Calculated properties

Within optB86b-vdW on r²SCAN geometries, Zn in solid solution in molybdenum disilicide (MoSi<sub>2</sub>) (I4/mmm) (rich limits set by the pure elements or spontaneous vacancies, ignoring other compounds) (remark: not checked against measurements; may not be converged with the cell's size; this route is in doubt) is found to have an equilibrium interstitial diffusion activation energy Q in the Mo-rich limit, measured from its lowest-energy site of 6.63 eV and an equilibrium interstitial diffusion activation energy Q in the Si-rich limit, measured from its lowest-energy site of 5.94 eV. Co in solid solution in tungsten (W) (Pm-3n) was studied in PBEsol on r²SCAN geometries (remark: the same calculation in r2SCAN missed its lab check), where its equilibrium activation enthalpy of interstitial diffusion, with its most stable site as the zero of energy equals 4.65 eV. Within PBEsol on r²SCAN geometries, dissolved Ru in TiN (Fm-3m) (rich limits set by the pure elements or spontaneous vacancies, ignoring other compounds) (remark: not checked against measurements) is found to have an equilibrium interstitial diffusion activation energy Q in the Ti-rich limit, measured from its lowest-energy site of 6.40 eV and an equilibrium interstitial diffusion activation energy Q in the N-rich limit, measured from its lowest-energy site of 8.94 eV. W in solid solution in tantalum nitride (TaN) (P-6m2) (rich limits set by the pure elements or spontaneous vacancies, ignoring other compounds) was studied in r2SCAN (remark: not checked against measurements), where its equilibrium interstitial diffusion activation energy Q in the Ta-rich limit, measured from its lowest-energy site equals 14.75 eV and its equilibrium interstitial diffusion activation energy Q in the N-rich limit, measured from its lowest-energy site equals 17.41 eV. Cu in solid solution in molybdenum phosphide (MoP) (P-6m2) (rich limits set by the pure elements or spontaneous vacancies, ignoring other compounds) was studied in optB86b-vdW on r²SCAN geometries (remark: not checked against measurements), where its equilibrium interstitial diffusion activation energy Q in the Mo-rich limit, measured from its lowest-energy site equals 4.06 eV and its equilibrium interstitial diffusion activation energy Q in the P-rich limit, measured from its lowest-energy site equals 4.23 eV. Within RPBE on r²SCAN geometries, Co in solid solution in vanadium nitride (VN) (P-6m2) (rich limits set by the pure elements or spontaneous vacancies, ignoring other compounds) (remark: not checked against measurements) is found to have an equilibrium interstitial diffusion activation energy Q in the V-rich limit, measured from its lowest-energy site of 6.16 eV and an equilibrium interstitial diffusion activation energy Q in the N-rich limit, measured from its lowest-energy site of 8.10 eV. Within optB86b-vdW on r²SCAN geometries, Mo in solid solution in dititanium nitride (Ti<sub>2</sub>N) (P4<sub>2</sub>/mnm) (rich limits set by the pure elements or spontaneous vacancies, ignoring other compounds) (remark: not checked against measurements; a lower, disordered structure isn't counted; this route is in doubt) is found to have an equilibrium interstitial diffusion activation energy Q in the Ti-rich limit, measured from its lowest-energy site of 4.76 eV and an equilibrium interstitial diffusion activation energy Q in the N-rich limit, measured from its lowest-energy site of 6.94 eV. Within PBEsol on r²SCAN geometries, Al in solid solution in zirconium diboride (ZrB<sub>2</sub>) (P6/mmm) (rich limits set by the pure elements or spontaneous vacancies, ignoring other compounds) (remark: not checked against measurements; may not be converged with the cell's size; this route is in doubt) is found to have an equilibrium interstitial diffusion activation energy Q in the Zr-rich limit, measured from its lowest-energy site of 10.28 eV and an equilibrium interstitial diffusion activation energy Q in the B-rich limit, measured from its lowest-energy site of 11.82 eV. Within r2SCAN, dissolved Zn in TaSi2 (P6222) (rich limits set by the pure elements or spontaneous vacancies, ignoring other compounds) (remark: not checked against measurements) is found to have an equilibrium interstitial diffusion activation energy Q in the Ta-rich limit, measured from its lowest-energy site of 4.85 eV and an equilibrium interstitial diffusion activation energy Q in the Si-rich limit, measured from its lowest-energy site of 4.16 eV. Within r2SCAN, Zn in solid solution in tantalum carbide (TaC) (Fm-3m) (rich limits set by the pure elements or spontaneous vacancies, ignoring other compounds) (remark: not checked against measurements) is found to have an equilibrium interstitial diffusion activation energy Q in the Ta-rich limit, measured from its lowest-energy site of 7.75 eV and an equilibrium interstitial diffusion activation energy Q in the C-rich limit, measured from its lowest-energy site of 8.38 eV. Within PBEsol on r²SCAN geometries, dissolved Cu in Ti5Si3 (P63/mcm) (rich limits set by the pure elements or spontaneous vacancies, ignoring other compounds) (remark: not checked against measurements) is found to have an equilibrium interstitial diffusion activation energy Q in the Ti-rich limit, measured from its lowest-energy site of 1.40 eV and an equilibrium interstitial diffusion activation energy Q in the Si-rich limit, measured from its lowest-energy site of 1.13 eV. Within r2SCAN, dissolved Sn in WSi2 (I4/mmm) (rich limits set by the pure elements or spontaneous vacancies, ignoring other compounds) (remark: not checked against measurements; may not be converged with the cell's size; a lower, disordered structure isn't counted; this route is in doubt) is found to have an equilibrium interstitial diffusion activation energy Q in the W-rich limit, measured from its lowest-energy site of 9.34 eV and an equilibrium interstitial diffusion activation energy Q in the Si-rich limit, measured from its lowest-energy site of 8.87 eV. Cu in solid solution in titanium (Ti) (P6<sub>3</sub>/mmc) was studied in PBEsol on r²SCAN geometries (remark: the same calculation in r2SCAN missed its lab check), where its equilibrium activation enthalpy of interstitial diffusion, with its most stable site as the zero of energy equals 2.04 eV. Ru in solid solution in molybdenum monocarbide (MoC) (P-6m2) (rich limits set by the pure elements or spontaneous vacancies, ignoring other compounds) was studied in RPBE on r²SCAN geometries (remark: not checked against measurements), where its equilibrium interstitial diffusion activation energy Q in the Mo-rich limit, measured from its lowest-energy site equals 8.81 eV and its equilibrium interstitial diffusion activation energy Q in the C-rich limit, measured from its lowest-energy site equals 9.17 eV. Within PBEsol on r²SCAN geometries, dissolved Al in TiB2 (P6/mmm) (rich limits set by the pure elements or spontaneous vacancies, ignoring other compounds) (remark: not checked against measurements; may not be converged with the cell's size; this route is in doubt) is found to have an equilibrium interstitial diffusion activation energy Q in the Ti-rich limit, measured from its lowest-energy site of 8.69 eV and an equilibrium interstitial diffusion activation energy Q in the B-rich limit, measured from its lowest-energy site of 11.68 eV. Within PBEsol on r²SCAN geometries, Ru in solid solution in diniobium nitride (Nb<sub>2</sub>N) (P-31m) (rich limits set by the pure elements or spontaneous vacancies, ignoring other compounds) (remark: not checked against measurements; a lower, disordered structure isn't counted; this route is in doubt) is found to have an equilibrium interstitial diffusion activation energy Q in the Nb-rich limit, measured from its lowest-energy site of 4.37 eV and an equilibrium interstitial diffusion activation energy Q in the N-rich limit, measured from its lowest-energy site of 5.97 eV. W in solid solution in ditantalum nitride (Ta<sub>2</sub>N) (P-31m) (rich limits set by the pure elements or spontaneous vacancies, ignoring other compounds) was studied in PBEsol on r²SCAN geometries (remark: not checked against measurements; a lower, disordered structure isn't counted; this route is in doubt), where its equilibrium interstitial diffusion activation energy Q in the Ta-rich limit, measured from its lowest-energy site equals 8.65 eV and its equilibrium interstitial diffusion activation energy Q in the N-rich limit, measured from its lowest-energy site equals 10.24 eV. Within r2SCAN, Ru in solid solution in molybdenum mononitride (MoN) (Pnma) (rich limits set by the pure elements or spontaneous vacancies, ignoring other compounds) (remark: not checked against measurements; the perfect host can distort, which makes this less sure; this route is in doubt) is found to have an equilibrium interstitial diffusion activation energy Q in the Mo-rich limit, measured from its lowest-energy site of 8.06 eV and an equilibrium interstitial diffusion activation energy Q in the N-rich limit, measured from its lowest-energy site of 9.09 eV. Na in solid solution in cobalt disilicide (CoSi<sub>2</sub>) (Fm-3m) (rich limits set by the pure elements or spontaneous vacancies, ignoring other compounds) was studied in PBEsol on r²SCAN geometries (remark: not checked against measurements), where its equilibrium interstitial diffusion activation energy Q in the Co-rich limit, measured from its lowest-energy site equals 2.58 eV and its equilibrium interstitial diffusion activation energy Q in the Si-rich limit, measured from its lowest-energy site equals 2.40 eV. Within PBEsol on r²SCAN geometries, dissolved Co in NbN (P-6m2) (rich limits set by the pure elements or spontaneous vacancies, ignoring other compounds) (remark: not checked against measurements) is found to have an equilibrium interstitial diffusion activation energy Q in the Nb-rich limit, measured from its lowest-energy site of 5.94 eV and an equilibrium interstitial diffusion activation energy Q in the N-rich limit, measured from its lowest-energy site of 8.60 eV. Zn in solid solution in hafnium nitride (HfN) (Fm-3m) (rich limits set by the pure elements or spontaneous vacancies, ignoring other compounds) was studied in PBEsol on r²SCAN geometries (remark: not checked against measurements), where its equilibrium interstitial diffusion activation energy Q in the Hf-rich limit, measured from its lowest-energy site equals 7.73 eV and its equilibrium interstitial diffusion activation energy Q in the N-rich limit, measured from its lowest-energy site equals 9.63 eV. Mn in solid solution in zirconium nitride (ZrN) (Fm-3m) (rich limits set by the pure elements or spontaneous vacancies, ignoring other compounds) was studied in PBEsol on r²SCAN geometries (remark: not checked against measurements), where its equilibrium interstitial diffusion activation energy Q in the Zr-rich limit, measured from its lowest-energy site equals 3.89 eV and its equilibrium interstitial diffusion activation energy Q in the N-rich limit, measured from its lowest-energy site equals 6.87 eV. Dissolved Mg in NiSi (Pnma) (rich limits set by the pure elements or spontaneous vacancies, ignoring other compounds) was studied in optB86b-vdW on r²SCAN geometries (remark: not checked against measurements), where its equilibrium interstitial diffusion activation energy Q in the Ni-rich limit, measured from its lowest-energy site equals 4.91 eV and its equilibrium interstitial diffusion activation energy Q in the Si-rich limit, measured from its lowest-energy site equals 3.93 eV. Within RPBE on r²SCAN geometries, Ru in solid solution in iridium oxide (IrO<sub>2</sub>) (P4<sub>2</sub>/mnm) (rich limits set by the pure elements or spontaneous vacancies, ignoring other compounds) (remark: not checked against measurements) is found to have an equilibrium interstitial diffusion activation energy Q in the Ir-rich limit, measured from its lowest-energy site of 5.66 eV and an equilibrium interstitial diffusion activation energy Q in the O-rich limit, measured from its lowest-energy site of 7.49 eV. Within r2SCAN, dissolved Ru in Hf (P63/mmc) (remark: this method missed its lab check; this route is in doubt) is found to have an equilibrium activation enthalpy of interstitial diffusion, with its most stable site as the zero of energy of 1.64 eV. Within RPBE on r²SCAN geometries, Ta in solid solution in titanium disilicide (TiSi<sub>2</sub>) (Fddd) (rich limits set by the pure elements or spontaneous vacancies, ignoring other compounds) (remark: not checked against measurements; a lower, disordered structure isn't counted; this route is in doubt) is found to have an equilibrium interstitial diffusion activation energy Q in the Ti-rich limit, measured from its lowest-energy site of 4.07 eV and an equilibrium interstitial diffusion activation energy Q in the Si-rich limit, measured from its lowest-energy site of 5.62 eV.